* Pca2₁ HfO2 with Al on 6.25% and Ta on 6.25% of the cation sites, (001) thin film, in-plane biaxial strain -2%, one Hf28Al2Ta2O64 quasirandom supercell, homogeneous ferroelectric switching along the Pbcm path in which O²⁻ penetrates the cation planes: PBEsol (remark: the same calculation in r2SCAN+rVV10 missed its lab check; real films switch at far lower fields) intrinsic coercive field from the maximum slope of the switching path, forward 16.9 MV/cm, homogeneous-switching coercive field from the path's steepest slope, backward 14.4 MV/cm
* amorphous indium gallium zinc oxide with an atomic ratio of In:Ga:Zn = 1:4:1, O atom (bonded to 3 Ga; 3.40 Å from the defect) at an O vacancy holding one H (charge -1; as H on metal; the missing O was bonded to 3 Ga and 1 Zn; nearest metals Ga at 1.5 Å, Ga at 1.8 Å, Zn at 2.2 Å, Ga at 2.4 Å and Zn at 3.4 Å): LAK on r²SCAN geometries (remark: such values missed their lab check; a learned potential made the glass; it may ionize in a larger cell; metals trap two of the electrons, and in HSE06 such forms are almost never as stable as charge +1) ¹⁷O QCC (C_Q) 4.69 MHz
* Al2O3(0001) (α phase, clean surface), surface Al atom (bonded to 3 O, and to F of the adsorbate; 0.2 Å above the adsorbate-free surface's top heavy atom) beside intact adsorbed CH2F2, adsorption density 0.73 nm⁻²: r²SCAN ΔSCF on r²SCAN+rVV10 geometries (remark: its lab check passed, but had no case like this; its calibration, in a metal, may not carry over) Al 2p3/2 binding energy (referenced to the vacuum level of the adsorbate-free surface, calibrated to one measured line) 78.96 eV
* alpha-cristobalite SiO2 (101) surface carrying 4.9 × 10¹⁴ single silanols/cm², band of the B-O stretch of O bonded to B and Si (mixed with the symmetric B-O stretch of OH bonded to B; one mode per cell) at the reacting site before the step B-O-H* + Hf(NMe2)4 → B-O-Hf(NMe2)3* + HNMe2 (earlier: BCl3 binds at O-H and loses Cl as HCl, then H2O replaces the grafted group's Cl with OH, releasing HCl (twice)), lateral cell size 1.6 nm²: rev-vdW-DF2 (remark: such values missed their lab check in r2SCAN+rVV10) band position (harmonic approximation) 1399 cm⁻¹
* [Mo(OH)4(H2O)2](aq) + C3H4O4 ⇌ [MoO(C3H2O4)(H2O)3](aq) + 2 H2O, ligand, in any protonation state: malonate: ωB97M-V/C-PCM//B3LYP-D4 with no outer waters (remark: not checked against measurements, and ωB97M-V/SMD's mean absolute error on binding constants is 9.3 log units) logarithmic equilibrium constant log K at 25 °C 10.5
* AlP (aluminium phosphide) in F-43m, tensile loading in the [100] direction, uniaxial stress state: r2SCAN (remark: past the first instability in r2SCAN) elastic strain energy per atom under a tensile strain of 32.5% 697.8 meV/atom, elastic strain energy per atom under a tensile strain of 35% 796.5 meV/atom, elastic strain energy per atom under a tensile strain of 37.5% 895.1 meV/atom, elastic strain energy per atom under a tensile strain of 40% 990.8 meV/atom
* amorphous indium gallium zinc oxide with an atomic ratio of In:Ga:Zn = 2:1:1, O atom (neighbours In at 2.09 Å (which has 5 O), In at 2.13 Å (4 O), In at 2.29 Å (6 O), In at 2.30 Å (6 O); 2.55 Å from the defect) at an O vacancy (charge +2; the missing O was bonded to 3 In; nearest metals In at 2.2 Å, In at 2.5 Å, Ga at 2.7 Å, Zn at 2.7 Å and Zn at 2.8 Å), spectrum broadened by 1 eV, photon energies calibrated using the experimental ZnO peak: r²SCAN with a full core hole (remark: such values missed their lab check; a learned potential made the glass; includes a lasting rearrangement of the glass) O K-edge XANES onset energy at σ = 0.25 Mb 531.28 eV, centroid energy of the O K-edge absorption spectrum between 528 and 548 eV 538.31 eV, O K-edge XANES peak energy (peak 1 of 2) 532.5 eV, energy of the 2nd of 2 maxima in the oxygen K-edge X-ray absorption spectrum 538.7 eV
* bare Ir(111), surface Ir atom (bonded to 9 Ir, and to C of the adsorbate; 0.2 Å above the adsorbate-free surface's top heavy atom; one of 2 alike) beside reacted GaEt3 (split into C2H5Ga (on Ir) and 2 × C2H5 (on Ir)), coverage 0.98 per nm²: RPBE ΔSCF on r²SCAN+rVV10 geometries (remark: its lab check passed, but had no case like this; other products may be lower) Ir 4f7/2 core-level binding energy (CLBE, Fermi-level reference, aligned to one measured peak) 60.47 eV, Ir 4f7/2 binding energy shift relative to the substrate peak -0.34 eV
* (CH3)2NNH2/Ru(0001) precovered with tmm at a density of 2.9 nm⁻², 1.02 nm² cell, tmm: trimethylenemethane: rev-vdW-DF2 (remark: this method missed its lab check on clean surfaces) chemisorption or physisorption energy (negative if bound) -0.55 eV, change in E_ads with respect to the pristine surface (positive = less strongly bound) 1.26 eV
* bare p(2x2) Si(100) slab with buckled Si–Si dimers, band of the Si-Cl stretch of Cl bonded to Si (one mode per cell) at the reacting site before the step HfCl3* → HfCl2* + Cl* (earlier: HfCl4 dissociates at its bond to Cl), lateral cell size 1.2 nm²: rev-vdW-DF2 average length of the stretching bonds 2.095 Å
* wurtzite GaN in P63mc, As on N's site next to Zn on Ga's site, in its lowest form at each charge: r2SCAN (remark: not checked against measurements) relaxation volume in charge state -1 with the Fermi level at the valence band maximum 18.0 Å^3, charge-state -1 relaxation volume, Fermi level pinned to the conduction band edge 12.3 Å^3, change in formation energy per unit tensile biaxial strain in the (001) plane for charge state -1 with the Fermi level at the valence band maximum -296 meV/%, rate of change of the formation energy with uniaxial-stress tensile strain along [100], q = -1, Fermi energy at the valence band edge, lowest value over orientations -104 meV/%, upper limit over orientations of the formation energy vs. tensile strain slope, uniaxial stress along [100], charge -1, Fermi energy at the valence band edge -98 meV/%
* a-Si:H (10% H, H12Si108 cell), reaction Si-H + HBr → Si-Br + H2 of one molecule with one Si-H bond, at a 1.5 Å bond chosen as representative, where the Si under attack has one H neighbor at 1.50 Å and three Si at 2.33, 2.35 and 2.48 Å, and the leaving H is bound to 1 Si: transition-state theory on r²SCAN+rVV10 (remark: not checked against measurements; a learned potential made the glass; some cells of the glass have a lower form; no tunnelling or back reaction) log10 of the number of reactions per bond per second at 400 °C when equilibrated with the gas at 1 bar -4.0, log10 of the number of reactions per bond per second at 900 °C when equilibrated with the gas at 1 bar 0.1
* shorted MIM capacitor with a wurtzite Al0.67Sc0.33N(0001) dielectric and Mo(110) electrodes, 8 cation planes thick, ordered alloy with zigzag chains of the rarer cation, at -2% biaxial strain, bcc Mo strained to fit the film, abrupt single-domain model: PBEsol with a finer k-mesh on r²SCAN+rVV10 geometries (remark: the same calculation in r2SCAN+rVV10 missed its lab check; the electrode is strained by up to 6.3%; includes any change in the interface's bonding) n-type Schottky barrier for P away from the electrode relative to P toward it -0.60 eV
* Ga vacancy near the interface between Al2O3 and As-terminated In0.5Ga0.5As(001), In0.5Ga0.5As side of interface 2, 5.4 Å in, lower (001) face of In0.5Ga0.5As with As termination against Al2O3, 4 As first neighbours: HSE06 (remark: one site in one model; the defect moves or rebonds away from this site) spin-only total magnetic moment of the supercell, charge state 0 1 μB, nearest As–As spacing across the vacancy for q = 0 2.48 Å, largest Hirshfeld atomic magnetic moment, on In, in charge state 0 0.20 μB
* elementary step Al(CH3)F* → Al(CH3)* + F* at the Al/Ru-terminated (110) surface of RuAl: RPBE//rev-vdW-DF2 (remark: this method puts whole depositions too far uphill) reaction energy with each species adsorbed separately 0.49 eV
* (10-10)-oriented LaCl3 surface, reaction La(C2H5)* + Cl* + C2H6(g) → La(C2H5)2* + HCl(g) at a top La atom (originally bonded to 8 Cl), lateral cell area of 1.96 nm²: r²SCAN+rVV10 (remark: not checked against measurements) reaction energy of the ligand uptake step 2.96 eV
* layer of atomic N on the Si-terminated C49-TiSi2(021) surface, axes a < c < b, 9.8 N atoms/nm²: BEEF-vdW on rescaled rev-vdW-DF2 geometries (remark: the same calculation in rev-vdW-DF2 missed its lab check on pure metals; the real surface would probably be partly covered by its own adatoms; the layer reconstructs the surface, and other reconstructions may be lower; metastable, as a structure with one of the layer's atoms under the surface lies lower) average binding energy per N with μ_N = E(NH3, g) − (3/2) E(H2, g), negative if exothermic 0.01 eV
* MoN (molybdenum mononitride) in Pnma, C trapped at a vacancy of Mo, C with 1 N neighbours, host N displaced off lattice sites, vacancy formation included, C from CH4 releasing H2, removed Mo referenced to the pure element: PBEsol on rescaled r²SCAN geometries (remark: not checked against measurements; the defect's cell may have distorted, which slightly raises its energy) E_sol (no ZPE) 5.35 eV, solution energy with zero-point vibrational energy (ZPVE) evaluated at the r2SCAN level 4.83 eV
* GaAl7N8 in Cm, Ag_Al, ordered compound, not a random alloy, Wyckoff site 2a, 4 × N at d_avg = 1.90 Å: DD-RSH-CAM dNN(Ag–N) at q = +1 2.15 Å, magnitude of the Ag displacement from its lattice site for defect charge +1 0.01 Å, dNN(Ag–N) at q = 0 2.14 Å, magnitude of the Ag displacement from its lattice site for defect charge 0 0.06 Å, dNN(Ag–N) at q = -1 2.16 Å, magnitude of the Ag displacement from its lattice site for defect charge -1 0.01 Å
* Pca2₁ Hf0.5Zr0.5O2 with Mg on 3.12% and Ta on 6.25% of the cation sites, stress-free, one Zr15Hf14Ta2MgO64 SQS, homogeneous ferroelectric reversal along the tetragonal-mediated path: r2SCAN (remark: not checked against measurements) barrier height for polarization switching 56.7 meV per formula unit, total energy change on polarization reversal with the dopant configuration frozen -1.2 meV per formula unit, spontaneous polarisation along c, taken as half the switched charge 51.6 μC/cm2
* 4H polytype SiC(11-20), adsorbed I coverage 3.7 nm⁻² on the initially clean surface, lateral cell area of 1.07 nm²: r²SCAN+rVV10 Q_Bader (mean, before modification) of surface C that ends up bonded to 1 added I -2.78 e, mean Bader charge of surface C bonded to 1 added I, after modification -2.18 e, pre-modification average C–Si back-bond distance (bonds that remain unbroken) at surface C sites that bind 1 added I 1.799 Å, avg. C-Si back bond length, modified surface, intact bonds, surface C with 1 added I 1.898 Å
* Au in Fm-3m, interstitial N at the 1/2⟨110⟩ 60° dislocation, Burgers vector 1/2⟨110⟩, line along ⟨110⟩, glide plane (111), one defect per 8.7 Å of line: r²SCAN on PBEsol geometries (remark: this method missed its lab check in other metals) defect–dislocation interaction energy, with attraction counted as positive 0.39 eV
* α-quartz germanium oxide, H_i, charge +1, C1 symmetry, local vibrational mode: the 3rd highest of 3, a bend or wag of H across its bond to O, in a phonon gap: r2SCAN (remark: its lab check passed, but had no case like this) harmonic wavenumber shift Δν for ¹⁸O-for-¹⁶O substitution at one oxygen atom 0.99 Å from the defect's hydrogen -3.0 cm⁻¹
* P21/c ZrO2 co-doped with 6.25% Sc on the cation sublattice and 3.12% H on the anion sublattice, zero external stress, random alloy modelled by one Zr30Sc2O62H2 SQS: HSE06 orientationally averaged static dielectric constant, clamped cell 18.7, minimum principal value of the static relative permittivity tensor at fixed strain 16.0, median principal value of the static relative permittivity tensor, constant strain 19.5, maximum principal value of the clamped static dielectric tensor (constant strain) 20.6